First-principles data

gaseous ZrCpF, name: (cyclopentadienyl)fluorozirconium by PBE0-D3(BJ)//ωB97X-D3(BJ) (remark: not checked against measurements; a ground state's spin is unsure) => adiabatic EA 0.63 eV, VDE (anion) 0.67 eV
amorphous Al<sub>2</sub>O<sub>3</sub> surface bearing 7.2 OH groups per nm², reaction Mo(CO)6 → Mo(CO)5* + CO at a full inhibitor layer of acetic acid (bound by AcOH + OH* → C2H3O2* + H2O; 5.4 per nm²), surface cell area 1.11 nm² by ωB97M-V//r²SCAN+rVV10 (remark: not checked against measurements; a surface atom is drawn up, over an unknown barrier; one patch of a glass that a learned potential made; the reference layer relaxed to a lower form; the slab has a lower form) => reaction energy with the products still adsorbed, referenced to the separated reactants 0.98 eV, reaction energy between isolated reactants and isolated products 1.17 eV
an adatom of Co on free-standing monolayer phosphorene by r²SCAN+rVV10 (remark: the same atoms are lower as another defect; not checked against measurements) => E<sub>form</sub> of the neutral defect relative to bulk hcp Co 1.67 eV
bare W(110) surface, reaction ethanedithiol → S* + C2H4* + S* + H* + H* (in which further bonds part too; ethanedithiol = 1,2-ethanedithiol), 1.13 nm² surface unit cell, gas-phase pressure of 10 Pa by transition-state theory on rev-vdW-DF2//r²SCAN+rVV10 (remark: this method missed its lab check on sticking probabilities; other bonds change too; the saddle covers only part of the step; the saddle may be that of another motion; with estimated vibrations) => log10 of the first-order rate constant for reaction of the adsorbed species, in s⁻¹, at 250 °C 11.0
bare Pt(111) surface, reaction RuCp2 → Ru(C5H5)* + C5H5* (RuCp2 = bis(cyclopentadienyl)ruthenium), surface cell area 1.07 nm² by optB88-vdW//r²SCAN+rVV10 (remark: r2SCAN+rVV10 missed its lab check on barriers; a higher saddle may lie on the way; its electronic state is in doubt) => transition-state energy relative to the separated reactants -1.64 eV
amorphous indium gallium zinc oxide with an atomic ratio of In:Ga:Zn = 4:1:1, O atom (bonded to 3 In; to 4 In without the defect; 2.93 Å from the defect) at an O vacancy holding one H (charge +1; as H on metal; the missing O was bonded to 2 In and 1 Ga; nearest metals In at 2.0 Å, In at 2.2 Å, Ga at 2.9 Å, In at 3.3 Å and In at 3.9 Å) by r2SCAN (remark: such values missed their lab check; a learned potential made the glass; includes a lasting rearrangement of the glass) => ¹⁷O C_Q 3.89 MHz, quadrupole asymmetry parameter η 0.28
low-density amorphous InGaZnO<sub>4</sub> (5.24 g/cm³), Ga atom (with a share of the trapped electrons; neighbours O at 1.91, 1.92 and 1.94 Å; nearest metal Zn at 2.51 Å; 1.72 Å from the defect) at an O vacancy holding one H (charge -1; as H on metal; the missing O was bonded to 1 Ga and 2 Zn; nearest metals Zn at 1.6 Å, Ga at 1.7 Å, Zn at 2.1 Å, Zn at 2.8 Å and Zn at 3.7 Å) by LAK ΔSCF on r²SCAN geometries (remark: not checked against measurements; a learned potential made the glass; it may ionize in a larger cell; metals trap two of the electrons, and in HSE06 such forms are almost never as stable as charge +1; without the cell's charged background, about 0.2 eV higher per unit of positive charge) => core-electron binding energy shift ΔCEBE of Ga 2p from the Ga mean in the defect-free film -0.71 eV
clean GaN(10-10), Cl atom (in Cl2MoO2; bonded to Mo) of reacted MoO2Cl2 (split into ClMoO2 (on Ga and N) and Cl (on Ga)), 1.01 nm⁻² coverage by HSE06 ΔSCF on r²SCAN+rVV10 geometries (remark: not checked against measurements; other products may be lower; less sure, as electrons probably drifted into a level that the hole pulls down) => ΔBE(Cl 2p3/2) vs. Cl bonded to Mo in MoO<sub>2</sub>Cl<sub>2</sub>(g) -2.40 eV
splitting of adsorbed SiBrCl into adsorbed SiCl and one bromine adatom on the silicon-terminated (210) face of TiSi (axis lengths b < c < a) by optB88-vdW//rev-vdW-DF2 (remark: not checked against measurements) => energy of reaction with all species adsorbed separately -0.03 eV
reaction Ni(dmap)2* → Ni(CH3N(CH3)CH2C(CH3)O)(dmap)* + H* on Si-terminated NiSi2(111), dmap: 1-dimethylamino-2-propoxide by RPBE//rev-vdW-DF2 (remark: this method puts whole depositions too far uphill) => energy of reaction with all species adsorbed separately -0.99 eV
gas-phase reaction Al(CH3CH(CH3)O)(CH3)2 + B(OH)(OSiH3)2 → Al(OB(OSiH3)2)(CH3)2 + CH3CH(CH3)OH, second reactant: a molecular model of boron's hydroxyl; surface modeled: silica by r²SCAN-D4//ωB97X-D3(BJ) (remark: not checked against measurements; the pair has a much lower bound form, so the molecule may stay on the site instead; the new group bends back onto the metal, which a surface may not allow) => H(products) − H(reactants) at 298 K -16.5 kJ mol⁻¹
tantalum metal [Im-3m, cubic], Si randomly substituted for Ta, c = 3.0/100 per lattice site by PBEsol => density of states at the Fermi level 1.2 states/(eV atom)